pristine TiN(100), reaction Ru(tmm)(CO)3 → C7H5O3Ru* + H* (by C-H scission, with the H going to the surface's N; Ru(tmm)(CO)3 = tricarbonyl(trimethylenemethane)ruthenium), 1.16 nm² supercell by r²SCAN+rVV10 => length of the new H-N bond in the product 1.04 Å
amorphous Si3N4 with surface densities of 4.3 NH2 and 4.3 NH per nm², reaction BuSH → SBu* + H* (by S-H scission, opening one of the surface's Si-N bonds; BuSH = butanethiol), 1.16 nm² supercell by r²SCAN+rVV10 (remark: its edge-sharing tetrahedra may be unusually reactive; one patch of a glass that a learned potential made; the slab has a lower form) => length of the new H-N bond in the product 1.01 Å, length of the new S-Si bond in the product 2.20 Å
otherwise clean AlN(11-20), reaction OH* → O* + H* (decomposition of an adsorbed fragment; the group's H moves to a surface N atom that is three or more bonds from its site, and its O atom bonds to a surface Al atom that is two bonds from its site) at two bonded surface atoms (Al-OH and N-H), 1.07 nm² supercell by r²SCAN+rVV10 => length of the new H-N bond in the product 1.03 Å, length of the new O-Al bond in the product 1.87 Å